Calculated properties

formula; system; method; remark; result
gas-phase reaction Ge(OiPr)4 + HF → GeF(OiPr)3 + iPrOH; -; ωB97M(2)//PBE0-D3(BJ); "not checked against measurements; the barrier from the reactants' complex may be much higher"; single-step enthalpy of the transition state relative to separated reactants at 298 K 26.2 kJ/mol
V_O–S complex near the a-Al2O3/a-InGaZnO4 interface; 1.2 Å into the amorphous Al2O3 from interface 1; TASK; "one site in one model; one charge is only metastable; the glass itself may hold the carrier; the same calculation in HSE06 missed its lab check"; "Et − Ev (+2/0), a-InGaZnO4 0.19 eV; Et − Ev (+1/0), a-InGaZnO4 0.08 eV"
In-Ga-O in the amorphous phase (In:Ga at. ratio 2:1); "Ga atom (bonded to 4 O; 3.94 Å from the defect) at an O vacancy holding two H (charge +2; as one H on metal and a hydroxyl; the missing O was bonded to 3 In and 1 Ga; nearest metals In at 2.1 Å, Ga at 2.1 Å, In at 2.4 Å, In at 2.6 Å and In at 3.3 Å)"; r²SCAN; "not checked against measurements; a learned potential made the glass; without the cell's charged background, about 0.2 eV higher per unit of positive charge; with the core hole its sign may differ"; "initial-state chemical shift of the Ga 1s binding energy from its mean in the defect-free film 0.35 eV; Ga 1s BE shift (initial state only, same atom, defective minus pristine) 0.04 eV"
bare amorphous InGaZnO4; "surface O atom (bonded to Ga and In, and to Zn of the adsorbate; 1.1 Å below the adsorbate-free surface's top heavy atom; one of 2 alike) beside reacted ZnMe2 (split into CH3Zn (on O) and CH3 (on In)), coverage 0.86 per nm²"; PBEsol ΔSCF on r²SCAN+rVV10 geometries; "its lab check passed, but had no case like this; one small patch, and a learned potential made the glass; other products may be lower"; "O 1s core ionization energy (relative to the vacuum level of the surface with no adsorbate, calibrated using one experimental peak) 536.12 eV; O 1s binding energy shift relative to the substrate peak 0.03 eV"
a-Al2O3 slab with 7.2 surface OH per nm²; reaction O-H* + MoOCl4 → O-MoOCl3* + HCl, 1.11 nm² cell, gas at 10 Pa; transition-state theory on HSE06-D3(BJ)//r²SCAN+rVV10; "r2SCAN+rVV10 missed its lab check on sticking probabilities; one patch of a glass that a learned potential made; other bonds change too; the slab has a lower form"; "log10 of the rate constant of the reverse reaction in s⁻¹ at 250 °C 7.3; log10 of the reactive sticking probability at 250 °C 0.0"
Sc in place of Al at the 180° domain wall on (10-10) in wurtzite AlN; the zigzag inversion boundary IDB*, at -2% biaxial strain across the polar axis, charge 0, one defect per 92 Å² of wall; r²SCAN on r²SCAN+rVV10 geometries; not checked against measurements; "binding energy of the defect to the domain wall, positive for attraction 0.022 eV; absolute energy difference between the two domains 0.000 eV"
Ti(NMe2)4 adsorbed on Si(100)-(2×1), with one F on each dimer atom; coverage 0.85 per nm², intact; rev-vdW-DF2//r²SCAN+rVV10; "not checked against measurements; partly dissociated, with a bond stretched by over 18%; at best metastable, as a reacted form is lower in r2SCAN+rVV10"; adsorbate binding energy Eb (more negative = stronger binding) -1.12 eV
amorphous InGaZnO_x (In/Ga/Zn molar ratio 4/2/3); "O atom (bonded to 1 In, 1 Ga and 1 Zn; to 1 In, 2 Ga and 1 Zn without the defect; 2.93 Å from the defect) at an O vacancy (charge +2; the missing O was bonded to 3 In and 1 Ga; nearest metals In at 2.0 Å, In at 2.4 Å, In at 2.7 Å, Ga at 2.9 Å and In at 3.2 Å)"; LAK on r²SCAN geometries; "such values missed their lab check; a learned potential made the glass"; nuclear quadrupole coupling constant C_Q of ¹⁷O 6.37 MHz
the reaction CH2CHCH2O* + O* → CH2CHCHO* + OH* on Cu(111); -; harmonic transition-state theory on optB88-vdW//rev-vdW-DF2; the same calculation in rev-vdW-DF2 missed its lab check on barriers; "log10 of the forward reaction rate per site in s⁻¹ at unit coverages and 200 °C 5.9; log10 of the forward reaction rate per site in s⁻¹ at unit coverages and 300 °C 7.1; log10 of the forward reaction rate per site in s⁻¹ at unit coverages and 400 °C 7.9; log10 of the reverse rate constant in s⁻¹ at 300 °C, per site at unit coverages 3.7"
SiO2 on diamond(111); "C atom (bonded to 1 O at 1.42 Å and 3 C at 1.54 to 1.55 Å; 0.7 Å into the diamond from the interface) in a stack"; HSE06 ΔSCF; "atoms' shifts narrowly missed their lab check; one small model of the interface"; core-level C 1s binding-energy shift (relative to the mean line inside the diamond) 1.40 eV
pseudomorphic Co film on Al(110); 1 monolayer; r²SCAN+rVV10; "includes a change of the substrate itself; a form with a torn or sheared substrate is lower"; "work function Φ 4.85 eV; shortest bond from the contact layer to a substrate Al atom 2.27 Å; magnitude of the topmost atomic layer's Hirshfeld magnetic moment per atom (spin only) 0.85 μB; d-band center of the top layer relative to the Fermi level -1.10 eV"
unsupported 6-cation-layer HfO2 (010) slab cleaved from the monoclinic P21/c phase; with 2 H2O taken up on each face per 26 Å² cell; r²SCAN+rVV10; not checked against measurements; "average metal–oxygen bond distance for surface O bonded to 3 cations 2.10 Å; ⟨q_Bader⟩ of surface O_3c -1.31 e; average M–OH bond length for surface OH coordinated to 1 cation 2.10 Å; mean net Bader charge of OH attached to 1 cation at the surface -0.69 e; ⟨dM–OH⟩ for surface μ_2-OH 2.12 Å; average Bader charge per surface OH group with 2 cation neighbors -0.67 e"